{"formula": "fluorinated rutile SnO2(110) (9.3 F/nm²)", "case": "reaction Sn* + 4 F* + 2 THF(g) → Sn vacancy + SnF4(THF)2(g) at a top Sn atom (originally bonded to 5 O and 1 F), 1.29 nm² surface cell", "xc": "RPBE//r2SCAN+rVV10", "remark": "not checked against measurements; sensitive to the slab's thickness", "overall energy of reaction per atom etched [eV]": 1.90}
{"formula": "elemental ruthenium", "sg": "P63/mmc, No. 194", "case": "Al on one Ru site paired with Cl displaced from the center of a second, vacant Ru site, 96-site supercell, 3.08 Å apart, on lattice sites 2.65 Å apart, sharing no host neighbours, Cl beside 3 Ru", "xc": "r²SCAN", "relaxation volume difference ΔΩ_rel (pair minus sum of isolated defects) [Å3]": 0.0, "largest shift in position of any host atom [Å]": 0.09, "net Bader charge of aluminum [e]": 1.90, "shortest aluminum-ruthenium distance [Å]": 2.67, "Al off-site displacement [Å]": 0.01, "net Bader charge of chlorine [e]": -0.48}
{"formula": "the reaction CCHCHCCO* → CCHCHC* + CO* on Pt(111)", "xc": "rev-vdW-DF2", "remark": "this method missed its lab check", "activation energy from the adsorbed reactant [eV]": 0.77}
{"formula": "gaseous GaO2", "case": "name: gallium dioxide", "xc": "binary-encounter-Bethe (BEB) theory on G0W0 levels//ωB97X-D3(BJ)", "remark": "not checked against measurements", "electron-impact ionisation rate coefficient for Maxwellian electrons at kT = 2 eV [m³/s]": 1.2e-16, "electron-impact ionisation rate coefficient for Maxwellian electrons at kT = 3 eV [m³/s]": 1.1e-15, "electron-impact ionisation rate coefficient for Maxwellian electrons at kT = 5 eV [m³/s]": 7.3e-15, "electron-impact ionisation rate coefficient for Maxwellian electrons at kT = 10 eV [m³/s]": 3.9e-14}
{"formula": "zinc-blende BN", "case": "Ni_B, charge -1, spin 1, about Cs symmetry, nucleus: N with 3 B at 1.50 to 1.51 Å and 1 Ni at 1.82 Å, 1.82 Å from the atom with the most spin, mean of 2 alike", "xc": "DD-PBE0 on HSE06 geometries", "¹⁴N isotropic hyperfine coupling constant [MHz]": 5.72, "nitrogen-14 anisotropic hyperfine parameter (A∥ − a)/2 [MHz]": 3.29, "e²Qq/h (¹⁴N) [MHz]": -1.60, "Voronoi spin population of the atom [electrons]": 0.101}
{"formula": "additional Ar atom in a-Ti35Al15N50", "case": "in one cell, at the most stable site, with nearby atoms N 2.80, Al 2.87, N 3.03, N 3.04, Al 3.06, N 3.09, Al 3.11, Ti 3.14, N 3.15, N 3.17, Ti 3.32, Ti 3.43, Ti 3.74, Ti 4.02 Å away, without zero-point energy", "xc": "RPBE on rescaled r2SCAN geometries", "remark": "not checked against measurements; a site's energy may be too low, if the glass itself settled; a cell of the glass isn't fully settled; a most stable site has a host atom moved to another place, and a lower one may have been missed; a learned potential made the glass", "solution energy at the most stable site per atom, from Ar gas [eV]": 1.92}
{"formula": "gaseous Cu(NH2)", "case": "name: amidocopper", "xc": "G0W0@ωB97X-D3(BJ)//ωB97X-D3(BJ)", "remark": "not checked against measurements", "ionization energy of occupied level 1, counted from the highest, degenerate levels grouped [eV]": 8.3, "ionization energy of occupied level 2, counted from the highest, degenerate levels grouped [eV]": 9.3, "ionization energy of occupied level 3, counted from the highest, degenerate levels grouped [eV]": 10.3, "ionization energy of occupied level 4, counted from the highest, degenerate levels grouped [eV]": 10.7, "ionization energy of occupied level 5, counted from the highest, degenerate levels grouped [eV]": 12.3, "ionization energy of occupied level 6, counted from the highest, degenerate levels grouped [eV]": 14.9}
{"formula": "a bilayer of boron phosphide on WSSe (Se-W-S from the bottom) in AbA Bc stacking", "case": "sites lettered from the bottom, anions in capitals, strained to a common lattice", "xc": "r2SCAN+rVV10", "remark": "not checked against measurements", "calculated VBM–CBM gap [eV]": 1.05}
{"formula": "ordered Mg0.75Cd0.25Te", "sg": "#215", "case": "P_Cd, ordered alloy", "xc": "DD-RSH-CAM", "remark": "a charge may not be stable", "highest thermodynamically stable charge state [e]": 3}
{"formula": "Zn2SnO4 (P4122) with 6.25% of the Zn sites occupied by Zr (1.5×10²¹ cm⁻³)", "case": "neutral dopant in a periodic supercell, site coordinated by 6 O, undoped r2SCAN lattice parameters, site symmetry 2, without SOC", "xc": "LAK on r2SCAN geometries", "remark": "the same calculation in HSE06 missed its lab check; another form is close in energy, and other methods may prefer it", "rigid-band blue shift of the absorption edge of the undoped host at the same electron density [eV]": 1.902, "optical effective mass of the undoped host in the rigid-band approximation at the same electron concentration [m_e]": 0.575, "unscreened free-carrier plasma energy from rigid filling of the undoped host's conduction bands to the same electron concentration [eV]": 2.72}
{"formula": "reaction Rh(EtCp)(cod)* → Rh(cod)* + (EtCp)* on Rh(211) precovered with 1.1 (EtCp) per nm²", "case": "1.78 nm² cell, cod: 1,5-cyclooctadiene", "xc": "rev-vdW-DF2", "remark": "this method missed its lab check on clean surfaces' barriers", "transition-state energy referenced to the vapor-phase reactant [eV]": -2.46}
{"formula": "titanium tantalum nitride (TiTaN2)", "sg": "#141", "case": "Rh diffusing by the vacancy mechanism, ordered alloy, substitutional on the N site, paired with a N vacancy", "xc": "r²SCAN", "Q_Bader(Rh), lowest-energy state [e]": -1.55, "Rh magnetic moment in the lowest-energy configuration [μB]": 0, "defect relaxation volume in the ground state [Å3]": 12.0, "minimum Rh-Ti distance in the ground state [Å]": 2.22, "minimum Rh-Ta distance in the ground state [Å]": 2.43, "minimum Rh-N distance in the ground state [Å]": 2.88}
{"formula": "SiH2I2 on Si-terminated Mo3Si(110) with 3.0 preadsorbed CO per nm²", "case": "surface cell area 1.35 nm²", "xc": "r2SCAN+rVV10//rev-vdW-DF2", "remark": "the same calculation in rev-vdW-DF2 missed its lab check on clean surfaces; it may split as it lands; an adsorbed state may be short-lived", "adsorption energy relative to that on the clean surface (positive = destabilized) [eV]": 0.08}
{"formula": "amorphous HfO2 bearing 6.7 OH groups per square nanometer", "case": "intact adsorbed Mo(NMe2)4, adsorbate coverage of 0.84 per nm²", "xc": "r2SCAN on r2SCAN+rVV10 geometries", "remark": "one small patch, and a learned potential made the glass; a lower magnetic state wasn't used; at best metastable, as a reacted form is lower", "adsorbate-induced vacuum level shift relative to the adsorbate-free surface [eV]": -0.42}
{"formula": "molybdenum silicide (MoSi2)", "sg": "#139", "case": "decohesion at a (001) layer of tantalum atoms substituting for molybdenum, C11b structure with 2.44 Ta atoms per nm² (equivalently 1 per 4 2D primitive cells), neutral cell, separation between planes 1.33 Å apart, both cleavage faces terminated by Si", "xc": "PBEsol on rescaled r2SCAN geometries", "remark": "not checked against measurements", "segregation energy per Ta atom from the bulk to the relaxed fracture surface (negative for an embrittler) [eV]": -0.29, "change in relaxed work of separation ΔW_sep/W_sep,0 relative to the pure crystal [%]": -2.2, "relaxed W_sep (total for the two surfaces) [J m⁻²]": 5.16}
{"formula": "intermetallic Al3Sc", "sg": "#221", "case": "randomly distributed substitutional P on Al sites, c = 2.9/100 per lattice site, or 4% relative to Al sites only", "xc": "r2SCAN on PBEsol geometries", "density of states at the Fermi level [states/(eV atom)]": 0.32}